Relaxed structures from a DFT study of the reaction O-H* + WCl6 → O-WCl5* + HCl (first ligand exchange) on α-cristobalite SiO2(101) with 4.9 single silanols per nm²

They can include metastable forms, forms that only their symmetry keeps from distorting, and reference structures, such as a clean host or a free molecule. Many lattices were held, and may come from another functional. Learned potentials proposed many of the starting structures, and made any amorphous part.

A slab (6 Cl, 16 H, 64 O, 32 Si and 1 W atoms), relaxed in r2SCAN+rVV10 with the first 40 atoms held:
119
Lattice="12.8567 0 0 -2.0524 12.6918 0 0 0 25" pbc="T T F"
H 7.08 2.814 6
H 3.353 5.987 6
H -0.375 9.16 6
H 8.755 12.333 6
H 1.73 0.184 6.474
H 10.859 3.357 6.474
H 7.132 6.53 6.474
H 3.405 9.703 6.474
O 5.86 1.102 7.332
O 2.133 4.275 7.332
O 11.262 7.448 7.332
O 7.535 10.621 7.332
Si 6.589 2.542 7.355
Si 2.862 5.715 7.355
Si -0.866 8.888 7.355
Si 8.264 12.061 7.355
Si 2.254 0.295 7.843
O 9.267 0.518 7.774
Si 11.383 3.467 7.843
O 5.539 3.691 7.774
Si 7.656 6.64 7.843
O 1.812 6.864 7.774
Si 3.929 9.813 7.843
O 10.941 10.037 7.774
O 0 2.816 7.898
O 9.129 5.989 7.898
O 5.402 9.162 7.898
O 1.675 12.335 7.898
Si 5.232 0.017 8.345
O 2.383 1.84 8.29
Si 1.505 3.19 8.345
O 11.512 5.013 8.29
Si 10.634 6.363 8.345
O 7.785 8.186 8.29
Si 6.907 9.536 8.345
O 4.058 11.358 8.29
O 7.806 2.577 8.414
O 4.078 5.75 8.414
O 0.351 8.923 8.414
O 9.481 12.096 8.414
Si 9.107 1.72 8.854
O 10.409 2.677 8.865
Si 5.378 4.892 8.855
O 6.682 5.847 8.865
Si 1.652 8.069 8.851
O 2.956 9.022 8.867
Si 10.775 11.237 8.851
O -0.773 12.187 8.868
O 5.261 0.625 9.84
O 1.53 3.826 9.827
O 10.667 7 9.825
O 6.928 10.173 9.825
O 10.529 10.663 10.34
O 8.926 1.152 10.354
O 5.181 4.33 10.359
O 1.457 7.52 10.358
O 0.119 2.1 11.221
O 9.196 5.313 11.205
O 5.481 8.494 11.234
Si 4.609 0.374 11.292
Si 0.865 3.539 11.264
Si 9.983 6.729 11.255
Si 6.263 9.917 11.268
O 1.739 11.663 11.269
O 3.597 1.595 11.612
O -0.189 4.714 11.608
O 8.959 7.928 11.593
O 5.242 11.115 11.614
Si 9.399 1.357 11.892
Si 5.654 4.526 11.898
Si 1.918 7.692 11.899
Si 11.038 10.826 11.867
O -0.347 10.185 12.01
O 10.874 0.749 12.136
O 7.128 3.917 12.132
O 3.397 7.096 12.133
O 9.513 2.922 12.282
O 5.765 6.088 12.299
O -1.68 12.38 12.289
O 5.761 0.378 12.424
Si 12.429 1.089 12.375
O 2.024 3.577 12.393
Si 8.675 4.297 12.364
O 11.136 6.726 12.393
Si 4.942 7.475 12.381
O 2.005 9.24 12.368
O 7.429 9.925 12.389
Si 1.165 10.623 12.373
Si -0.402 5.856 12.739
Si 8.735 9.043 12.749
O 8.345 0.577 12.828
Si 3.349 2.717 12.754
O 4.607 3.732 12.843
O 0.874 6.844 12.797
O 10.017 10.027 12.839
Si 5.052 12.231 12.784
O -0.186 1.798 13.825
O 8.896 5.024 13.811
O 5.135 8.188 13.837
O 1.288 11.398 13.799
H 0.723 1.753 14.159
O 3.002 1.992 14.17
H 9.791 4.956 14.174
O -0.722 5.155 14.176
H 6.039 8.19 14.186
O 8.389 8.304 14.158
H 4.835 10.558 14.243
O 4.9 11.52 14.228
H 3.379 1.114 14.311
H -0.386 4.26 14.31
H 8.684 7.389 14.257
H 1.521 10.879 14.58
Cl -0.185 8.551 15.256
Cl 2.394 6.547 15.515
Cl 2.672 9.685 16.237
W 1.279 7.948 16.916
Cl -0.106 6.255 17.544
Cl 0.214 9.387 18.35
Cl 2.76 7.459 18.59

A slab (16 H, 64 O and 32 Si atoms), relaxed in r2SCAN+rVV10 with the first 40 atoms held:
112
Lattice="12.8567 0 0 -2.0524 12.6918 0 0 0 25" pbc="T T F"
H 7.08 2.814 6
H 3.353 5.987 6
H -0.375 9.16 6
H 8.755 12.333 6
H 1.73 0.184 6.474
H 10.859 3.357 6.474
H 7.132 6.53 6.474
H 3.405 9.703 6.474
O 5.86 1.102 7.332
O 2.133 4.275 7.332
O 11.262 7.448 7.332
O 7.535 10.621 7.332
Si 6.589 2.542 7.355
Si 2.862 5.715 7.355
Si -0.866 8.888 7.355
Si 8.264 12.061 7.355
Si 2.254 0.294 7.843
O 9.266 0.518 7.774
Si 11.383 3.467 7.843
O 5.539 3.691 7.774
Si 7.656 6.64 7.843
O 1.812 6.864 7.774
Si 3.929 9.813 7.843
O 10.942 10.037 7.774
O 0 2.816 7.898
O 9.129 5.989 7.898
O 5.402 9.162 7.898
O 1.675 12.335 7.898
Si 5.232 0.017 8.345
O 2.383 1.84 8.29
Si 1.505 3.19 8.345
O 11.512 5.013 8.29
Si 10.634 6.363 8.345
O 7.785 8.186 8.29
Si 6.907 9.536 8.345
O 4.058 11.358 8.29
O 7.806 2.577 8.414
O 4.078 5.75 8.414
O 0.351 8.923 8.414
O 9.48 12.096 8.414
Si 9.1 1.718 8.851
O 10.41 2.667 8.869
Si 5.381 4.893 8.853
O 6.682 5.85 8.865
Si 1.652 8.066 8.855
O 2.955 9.021 8.866
Si 10.78 11.239 8.856
O -0.773 12.194 8.868
O 5.253 0.661 9.822
O 1.533 3.795 9.842
O 10.665 7.003 9.825
O 6.942 10.183 9.82
O 8.851 1.144 10.339
O 5.2 4.328 10.354
O 1.46 7.503 10.359
O 10.581 10.683 10.362
O 9.246 5.296 11.228
O 5.478 8.501 11.205
O 1.738 11.686 11.224
Si 4.581 0.411 11.263
O 0.059 2.168 11.302
Si 0.886 3.565 11.301
Si 10.001 6.731 11.264
Si 6.261 9.919 11.252
O 3.568 1.617 11.607
O -0.117 4.794 11.613
O 8.961 7.92 11.602
O 5.235 11.117 11.586
Si 9.356 1.316 11.865
Si 5.677 4.54 11.89
Si 1.936 7.715 11.894
Si 11.044 10.863 11.905
O 10.825 0.665 12.014
O 7.151 3.932 12.135
O 3.411 7.108 12.134
O -0.331 10.272 12.135
O 9.505 2.872 12.277
O 5.793 6.107 12.274
O 2.047 9.281 12.28
O -1.724 12.419 12.346
O 5.745 0.413 12.386
Si 12.337 1.102 12.371
O 2.039 3.568 12.433
Si 8.705 4.273 12.374
O 11.159 6.766 12.394
Si 4.958 7.484 12.364
O 7.418 9.926 12.385
Si 1.213 10.66 12.373
Si 8.729 9.049 12.743
Si 5.001 12.228 12.745
O 8.33 0.529 12.839
Si 3.384 2.726 12.784
O 4.622 3.766 12.83
Si -0.368 5.915 12.754
O 0.89 6.927 12.846
O 10.004 10.041 12.837
O 12.46 1.847 13.818
O 8.947 4.971 13.829
O 5.185 8.207 13.811
O 1.417 11.373 13.827
H 3.182 1.048 14.239
O 3.24 2.01 14.226
H 9.858 4.934 14.159
O -0.719 5.194 14.173
H 6.087 8.153 14.161
O 8.371 8.329 14.16
H 4.947 10.567 14.247
H 2.323 11.369 14.171
O 4.655 11.484 14.151
H 8.721 7.441 14.307
H -0.278 4.356 14.357
H 12.405 1.307 14.61

A slab (5 Cl, 15 H, 64 O, 32 Si and 1 W atoms), relaxed in r2SCAN+rVV10 with the first 40 atoms held:
117
Lattice="12.8567 0 0 -2.0524 12.6918 0 0 0 25" pbc="T T F"
H 7.08 2.814 6
H 3.353 5.987 6
H -0.375 9.16 6
H 8.755 12.333 6
H 1.73 0.184 6.474
H 10.859 3.357 6.474
H 7.132 6.53 6.474
H 3.405 9.703 6.474
O 5.86 1.102 7.332
O 2.133 4.275 7.332
O 11.262 7.448 7.332
O 7.535 10.621 7.332
Si 6.589 2.542 7.355
Si 2.862 5.715 7.355
Si -0.866 8.888 7.355
Si 8.264 12.061 7.355
Si 2.254 0.295 7.843
O 9.267 0.518 7.774
Si 11.383 3.467 7.843
O 5.539 3.691 7.774
Si 7.656 6.64 7.843
O 1.812 6.864 7.774
Si 3.929 9.813 7.843
O 10.941 10.037 7.774
O 0 2.816 7.898
O 9.129 5.989 7.898
O 5.402 9.162 7.898
O 1.675 12.335 7.898
Si 5.232 0.017 8.345
O 2.383 1.84 8.29
Si 1.505 3.19 8.345
O 11.512 5.013 8.29
Si 10.634 6.363 8.345
O 7.785 8.186 8.29
Si 6.907 9.536 8.345
O 4.058 11.358 8.29
O 7.806 2.577 8.414
O 4.078 5.75 8.414
O 0.351 8.923 8.414
O 9.481 12.096 8.414
Si 1.649 8.063 8.849
Si 10.776 11.24 8.843
Si 9.108 1.719 8.853
O 10.409 2.676 8.865
Si 5.378 4.893 8.855
O 6.681 5.848 8.865
O 2.949 9.024 8.869
O -0.768 12.185 8.869
O 1.547 3.847 9.814
O 10.646 7.008 9.826
O 6.958 10.171 9.823
O 5.242 0.612 9.853
O 8.937 1.132 10.348
O 1.444 7.471 10.34
O 10.528 10.673 10.332
O 5.185 4.324 10.354
O 0.164 2.119 11.203
O 5.489 8.525 11.246
Si 4.652 0.408 11.338
Si 0.898 3.562 11.258
O 9.255 5.34 11.286
Si 10.023 6.764 11.295
Si 6.311 9.922 11.274
O 1.803 11.684 11.395
O -0.155 4.731 11.613
O 5.306 11.145 11.596
O 3.639 1.609 11.693
O 9.01 7.963 11.667
Si 11.072 10.852 11.839
Si 9.46 1.346 11.87
Si 5.712 4.527 11.876
Si 1.971 7.616 11.862
O -0.32 10.16 11.929
O 3.455 7.023 12.031
O 10.938 0.726 12.08
O 7.175 3.879 12.06
O 9.573 2.91 12.239
O -1.584 12.403 12.25
Si 12.483 1.094 12.346
O 5.843 6.09 12.265
O 2.075 9.19 12.267
Si 1.19 10.524 12.312
O 5.835 0.415 12.441
O 2.067 3.606 12.373
Si 8.709 4.27 12.381
O 11.225 6.783 12.378
Si 4.984 7.451 12.356
O 7.463 9.922 12.402
O 8.43 0.563 12.84
Si 3.39 2.781 12.792
Si -0.355 5.868 12.754
O 0.953 6.825 12.833
Si 8.799 9.1 12.812
O 10.067 10.106 12.846
Si 5.12 12.243 12.767
O 4.672 3.761 12.853
O -0.168 1.802 13.8
O 5.221 8.055 13.844
O 8.812 4.883 13.875
O 1.199 11.037 13.889
H 4.996 8.978 14.022
O 4.943 11.392 14.138
H 0.726 1.755 14.17
O 2.998 2.162 14.241
H 9.691 5.08 14.224
O -0.705 5.172 14.18
H -0.41 4.264 14.315
O 8.671 8.487 14.298
H 7.858 8.015 14.51
H 3.617 1.606 14.732
H 4.455 11.779 14.875
Cl -0.5 9.082 15.279
Cl 2.749 9.313 15.711
W 0.966 10.76 15.701
Cl -0.719 12.307 15.793
Cl 2.498 12.538 16.093
Cl 0.774 10.446 17.963

A slab (5 Cl, 15 H, 64 O, 32 Si and 1 W atoms), relaxed in r2SCAN+rVV10 with the first 40 atoms held:
117
Lattice="12.8567 0 0 -2.0524 12.6918 0 0 0 25" pbc="T T F"
H 7.08 2.814 6
H 3.353 5.987 6
H -0.375 9.16 6
H 8.755 12.333 6
H 1.73 0.184 6.474
H 10.859 3.357 6.474
H 7.132 6.53 6.474
H 3.405 9.703 6.474
O 5.86 1.102 7.332
O 2.133 4.275 7.332
O 11.262 7.448 7.332
O 7.535 10.621 7.332
Si 6.589 2.542 7.355
Si 2.862 5.715 7.355
Si -0.866 8.888 7.355
Si 8.264 12.061 7.355
Si 2.254 0.295 7.843
O 9.267 0.518 7.774
Si 11.383 3.467 7.843
O 5.539 3.691 7.774
Si 7.656 6.64 7.843
O 1.812 6.864 7.774
Si 3.929 9.813 7.843
O 10.941 10.037 7.774
O 0 2.816 7.898
O 9.129 5.989 7.898
O 5.402 9.162 7.898
O 1.675 12.335 7.898
Si 5.232 0.017 8.345
O 2.383 1.84 8.29
Si 1.505 3.19 8.345
O 11.512 5.013 8.29
Si 10.634 6.363 8.345
O 7.785 8.186 8.29
Si 6.907 9.536 8.345
O 4.058 11.358 8.29
O 7.806 2.577 8.414
O 4.078 5.75 8.414
O 0.351 8.923 8.414
O 9.481 12.096 8.414
Si 10.773 11.239 8.847
Si 9.109 1.721 8.851
O 10.41 2.678 8.864
Si 5.379 4.892 8.853
O 6.68 5.848 8.865
Si 1.651 8.063 8.852
O 2.949 9.025 8.868
O -0.77 12.183 8.87
O 1.537 3.841 9.817
O 10.679 7.017 9.816
O 6.919 10.181 9.823
O 5.24 0.609 9.854
O 5.199 4.302 10.347
O 1.465 7.473 10.346
O 10.506 10.674 10.336
O 8.937 1.153 10.35
O 0.165 2.107 11.219
O 9.228 5.334 11.2
O 5.466 8.53 11.246
Si 4.63 0.405 11.334
Si 0.889 3.557 11.261
Si 10.011 6.751 11.255
Si 6.266 9.94 11.277
O 1.746 11.698 11.368
O -0.171 4.725 11.61
O 8.987 7.947 11.597
O 5.266 11.154 11.637
O 3.631 1.625 11.677
Si 9.444 1.374 11.875
Si 5.706 4.532 11.87
Si 1.95 7.641 11.883
O -0.362 10.156 11.947
Si 11.026 10.834 11.856
O 10.916 0.748 12.099
O 7.176 3.91 12.105
O 3.431 7.06 12.117
O 9.576 2.94 12.249
O 5.834 6.103 12.211
O 2.032 9.216 12.272
Si 1.146 10.55 12.313
O -1.639 12.382 12.282
Si 12.465 1.094 12.365
O 2.059 3.62 12.373
Si 8.719 4.303 12.351
O 11.175 6.756 12.38
Si 4.974 7.461 12.368
O 7.442 9.932 12.386
O 5.79 0.389 12.455
Si -0.382 5.864 12.746
O 8.392 0.621 12.831
Si 3.383 2.788 12.784
O 4.663 3.774 12.847
O 0.911 6.836 12.824
Si 8.744 9.055 12.756
O 10.019 10.054 12.846
Si 5.107 12.272 12.809
O -0.175 1.808 13.813
O 8.93 5.016 13.804
O 5.159 8.099 13.848
O 1.175 11.104 13.873
H 0.713 1.735 14.193
O 2.99 2.166 14.23
H 9.826 4.957 14.168
O -0.746 5.164 14.169
H 6.064 8.205 14.175
O 8.405 8.319 14.165
H -0.376 4.29 14.341
H 8.698 7.405 14.27
O 5.053 11.618 14.28
H 4.54 10.818 14.439
H 3.607 1.604 14.717
Cl -0.403 9.03 15.211
Cl 2.828 9.434 15.636
W 0.969 10.803 15.691
Cl -0.843 12.208 15.79
Cl 2.353 12.605 16.162
Cl 0.76 10.343 17.926

A slab (5 Cl, 15 H, 64 O, 32 Si and 1 W atoms), relaxed in r2SCAN+rVV10 with the first 40 atoms held:
117
Lattice="12.8567 0 0 -2.0524 12.6918 0 0 0 25" pbc="T T F"
H 7.08 2.814 6
H 3.353 5.987 6
H -0.375 9.16 6
H 8.755 12.333 6
H 1.73 0.184 6.474
H 10.859 3.357 6.474
H 7.132 6.53 6.474
H 3.405 9.703 6.474
O 5.86 1.102 7.332
O 2.133 4.275 7.332
O 11.262 7.448 7.332
O 7.535 10.621 7.332
Si 6.589 2.542 7.355
Si 2.862 5.715 7.355
Si -0.866 8.888 7.355
Si 8.264 12.061 7.355
Si 2.254 0.295 7.843
O 9.267 0.518 7.774
Si 11.383 3.467 7.843
O 5.539 3.691 7.774
Si 7.656 6.64 7.843
O 1.812 6.864 7.774
Si 3.929 9.813 7.843
O 10.941 10.037 7.774
O 0 2.816 7.898
O 9.129 5.989 7.898
O 5.402 9.162 7.898
O 1.675 12.335 7.898
Si 5.232 0.017 8.345
O 2.383 1.84 8.29
Si 1.505 3.19 8.345
O 11.512 5.013 8.29
Si 10.634 6.363 8.345
O 7.785 8.186 8.29
Si 6.907 9.536 8.345
O 4.058 11.358 8.29
O 7.806 2.577 8.414
O 4.078 5.75 8.414
O 0.351 8.923 8.414
O 9.481 12.096 8.414
Si 10.775 11.239 8.847
Si 9.109 1.722 8.851
O 10.41 2.678 8.864
Si 5.379 4.891 8.853
O 6.68 5.849 8.864
Si 1.649 8.062 8.851
O 2.949 9.024 8.869
O -0.769 12.184 8.87
O 1.542 3.847 9.814
O 10.682 7.021 9.814
O 6.918 10.161 9.834
O 5.234 0.615 9.851
O 5.201 4.294 10.343
O 1.448 7.468 10.341
O 10.517 10.678 10.339
O 8.942 1.158 10.353
O 0.177 2.111 11.213
O 9.221 5.347 11.193
Si 4.636 0.425 11.336
Si 0.893 3.564 11.257
Si 10.011 6.759 11.252
O 5.46 8.557 11.316
Si 6.284 9.951 11.303
O 1.786 11.7 11.399
O -0.174 4.726 11.602
O 8.994 7.96 11.595
O 5.318 11.196 11.646
O 3.619 1.63 11.677
Si 9.458 1.389 11.873
Si 5.709 4.533 11.865
Si 1.948 7.625 11.873
O -0.339 10.17 11.944
Si 11.046 10.843 11.855
O 10.928 0.761 12.097
O 7.179 3.91 12.103
O 3.423 7.023 12.079
O 9.59 2.958 12.239
O 5.836 6.106 12.192
Si 8.72 4.314 12.344
O 2.044 9.198 12.265
Si 1.173 10.54 12.318
O -1.626 12.391 12.282
O 5.814 0.455 12.439
Si 12.478 1.102 12.363
O 2.061 3.634 12.37
O 11.173 6.756 12.379
Si 4.953 7.447 12.388
O 7.464 9.937 12.407
Si -0.386 5.861 12.742
O 8.412 0.646 12.844
Si 3.381 2.798 12.784
O 4.667 3.774 12.846
O 0.907 6.833 12.825
Si 8.771 9.059 12.767
O 10.044 10.061 12.848
Si 5.11 12.311 12.803
O -0.161 1.822 13.809
O 8.929 5.028 13.798
O 5.056 7.998 13.903
O 1.191 11.06 13.89
H 0.732 1.761 14.182
O 2.983 2.179 14.23
H 9.827 4.977 14.158
O -0.75 5.153 14.162
H 8.674 7.376 14.239
H 5.903 8.328 14.226
O 8.484 8.321 14.182
O 4.956 11.557 14.219
H -0.399 4.267 14.315
H 3.59 1.61 14.722
H 4.364 11.917 14.889
Cl -0.446 9.055 15.278
Cl 2.803 9.409 15.713
W 0.984 10.773 15.706
Cl -0.753 12.278 15.789
Cl 2.443 12.613 16.105
Cl 0.767 10.457 17.966

A slab (5 Cl, 15 H, 64 O, 32 Si and 1 W atoms), relaxed in r2SCAN+rVV10 with the first 40 atoms held:
117
Lattice="12.8567 0 0 -2.0524 12.6918 0 0 0 25" pbc="T T F"
H 7.08 2.814 6
H 3.353 5.987 6
H -0.375 9.16 6
H 8.755 12.333 6
H 1.73 0.184 6.474
H 10.859 3.357 6.474
H 7.132 6.53 6.474
H 3.405 9.703 6.474
O 5.86 1.102 7.332
O 2.133 4.275 7.332
O 11.262 7.448 7.332
O 7.535 10.621 7.332
Si 6.589 2.542 7.355
Si 2.862 5.715 7.355
Si -0.866 8.888 7.355
Si 8.264 12.061 7.355
Si 2.254 0.294 7.843
O 9.266 0.518 7.774
Si 11.383 3.467 7.843
O 5.539 3.691 7.774
Si 7.656 6.64 7.843
O 1.812 6.864 7.774
Si 3.929 9.813 7.843
O 10.942 10.037 7.774
O 0 2.816 7.898
O 9.129 5.989 7.898
O 5.402 9.162 7.898
O 1.675 12.335 7.898
Si 5.232 0.017 8.345
O 2.383 1.84 8.29
Si 1.505 3.19 8.345
O 11.512 5.013 8.29
Si 10.634 6.363 8.345
O 7.785 8.186 8.29
Si 6.907 9.536 8.345
O 4.058 11.358 8.29
O 7.806 2.577 8.414
O 4.078 5.75 8.414
O 0.351 8.923 8.414
O 9.48 12.096 8.414
Si 10.774 11.239 8.847
Si 9.11 1.721 8.851
O 10.41 2.678 8.865
Si 5.379 4.891 8.853
O 6.679 5.849 8.865
Si 1.65 8.062 8.852
O 2.949 9.024 8.869
O -0.769 12.184 8.87
O 1.539 3.846 9.815
O 10.679 7.024 9.813
O 6.919 10.165 9.832
O 5.238 0.617 9.85
O 5.204 4.293 10.344
O 1.455 7.471 10.344
O 10.513 10.676 10.337
O 8.942 1.155 10.352
O 0.173 2.117 11.223
O 9.222 5.349 11.195
Si 4.636 0.429 11.334
Si 0.893 3.568 11.262
Si 10.009 6.763 11.251
O 5.464 8.561 11.317
Si 6.284 9.957 11.3
O 1.78 11.707 11.394
O -0.169 4.735 11.61
O 8.99 7.963 11.596
O 5.316 11.201 11.64
O 3.622 1.637 11.674
Si 9.458 1.388 11.872
Si 5.712 4.535 11.866
Si 1.953 7.634 11.877
O -0.339 10.168 11.936
Si 11.046 10.841 11.851
O 10.927 0.757 12.098
O 7.182 3.912 12.109
O 3.428 7.034 12.091
O 9.592 2.957 12.231
O 5.84 6.108 12.187
Si 8.724 4.313 12.345
O 2.048 9.209 12.266
Si 1.17 10.546 12.314
O -1.624 12.389 12.276
O 5.81 0.454 12.442
Si 12.477 1.099 12.366
O 2.062 3.636 12.375
O 11.173 6.765 12.376
Si 4.961 7.451 12.392
O 7.466 9.95 12.403
Si -0.384 5.875 12.744
O 8.408 0.65 12.843
Si 3.385 2.801 12.783
O 4.669 3.78 12.847
O 0.909 6.845 12.828
Si 8.769 9.065 12.765
O 10.047 10.061 12.848
Si 5.109 12.313 12.801
O -0.162 1.805 13.818
O 8.939 5.021 13.8
O 5.08 7.998 13.906
O 1.177 11.073 13.884
H 0.73 1.739 14.191
O 2.993 2.178 14.23
H 9.842 4.978 14.152
O -0.759 5.179 14.168
H 8.671 7.39 14.246
H 5.935 8.314 14.223
O 8.468 8.332 14.18
O 4.961 11.551 14.213
H -0.37 4.317 14.359
H 3.606 1.612 14.718
H 4.383 11.914 14.894
Cl -0.469 9.08 15.277
Cl 2.788 9.396 15.676
W 0.985 10.778 15.7
Cl -0.737 12.298 15.817
Cl 2.459 12.603 16.1
Cl 0.793 10.442 17.961

A slab (5 Cl, 15 H, 64 O, 32 Si and 1 W atoms), relaxed in r2SCAN+rVV10 with the first 40 atoms held:
117
Lattice="12.8567 0 0 -2.0524 12.6918 0 0 0 25" pbc="T T F"
H 7.08 2.814 6
H 3.353 5.987 6
H -0.375 9.16 6
H 8.755 12.333 6
H 1.73 0.184 6.474
H 10.859 3.357 6.474
H 7.132 6.53 6.474
H 3.405 9.703 6.474
O 5.86 1.102 7.332
O 2.133 4.275 7.332
O 11.262 7.448 7.332
O 7.535 10.621 7.332
Si 6.589 2.542 7.355
Si 2.862 5.715 7.355
Si -0.866 8.888 7.355
Si 8.264 12.061 7.355
Si 2.254 0.294 7.843
O 9.266 0.518 7.774
Si 11.383 3.467 7.843
O 5.539 3.691 7.774
Si 7.656 6.64 7.843
O 1.812 6.864 7.774
Si 3.929 9.813 7.843
O 10.942 10.037 7.774
O 0 2.816 7.898
O 9.129 5.989 7.898
O 5.402 9.162 7.898
O 1.675 12.335 7.898
Si 5.232 0.017 8.345
O 2.383 1.84 8.29
Si 1.505 3.19 8.345
O 11.512 5.013 8.29
Si 10.634 6.363 8.345
O 7.785 8.186 8.29
Si 6.907 9.536 8.345
O 4.058 11.358 8.29
O 7.806 2.577 8.414
O 4.078 5.75 8.414
O 0.351 8.923 8.414
O 9.48 12.096 8.414
Si 1.65 8.063 8.85
Si 10.775 11.241 8.843
Si 9.108 1.718 8.854
O 10.409 2.675 8.864
Si 5.379 4.893 8.854
O 6.68 5.849 8.865
O 2.95 9.024 8.87
O -0.768 12.185 8.869
O 1.549 3.844 9.817
O 10.648 7.011 9.824
O 6.958 10.17 9.824
O 5.246 0.614 9.852
O 8.932 1.134 10.349
O 1.445 7.471 10.34
O 10.525 10.673 10.331
O 5.189 4.324 10.355
O 0.161 2.122 11.208
O 5.485 8.528 11.247
Si 4.652 0.412 11.336
Si 0.901 3.563 11.262
O 9.263 5.336 11.281
Si 10.025 6.764 11.292
Si 6.313 9.922 11.275
O 1.798 11.69 11.386
O -0.147 4.737 11.616
O 5.311 11.147 11.597
O 3.641 1.614 11.689
O 9.007 7.958 11.664
Si 11.07 10.852 11.838
Si 9.458 1.345 11.869
Si 5.715 4.531 11.876
Si 1.972 7.622 11.862
O -0.322 10.162 11.925
O 3.454 7.027 12.033
O 10.935 0.722 12.071
O 7.179 3.887 12.067
O 9.575 2.909 12.242
O -1.587 12.403 12.249
Si 12.478 1.093 12.345
O 5.843 6.094 12.264
O 2.075 9.197 12.259
Si 1.188 10.53 12.304
O 5.832 0.413 12.441
O 2.068 3.603 12.378
Si 8.716 4.272 12.382
O 11.228 6.788 12.374
Si 4.983 7.454 12.358
O 7.463 9.916 12.405
O 8.427 0.566 12.842
Si 3.395 2.781 12.793
Si -0.353 5.876 12.754
O 0.953 6.834 12.835
Si 8.8 9.094 12.811
O 10.065 10.103 12.844
Si 5.119 12.244 12.769
O 4.674 3.765 12.852
O -0.182 1.795 13.802
O 5.222 8.054 13.846
O 8.831 4.893 13.872
O 1.198 11.046 13.88
H 5.015 8.981 14.025
O 4.94 11.392 14.14
H 0.701 1.723 14.192
O 3.015 2.157 14.243
H 9.717 5.064 14.219
O -0.715 5.183 14.179
H -0.392 4.287 14.333
O 8.685 8.475 14.295
H 7.91 7.939 14.494
H 3.643 1.607 14.728
H 4.437 11.772 14.871
Cl -0.524 9.09 15.232
Cl 2.728 9.278 15.666
W 0.961 10.742 15.688
Cl -0.709 12.305 15.81
Cl 2.508 12.499 16.111
Cl 0.763 10.382 17.942
